Computed values

PBE predicts that TiSi₂O₆ (space group C2, no. 5) has an orientationally averaged effective hole mass (harmonic average) of 2.672 m₀. SevenNet-0 (machine-learned potential) predicts that ZrHfO₄ (space group Pmc2₁, no. 26) has a heat of formation of -3.34 eV per atom.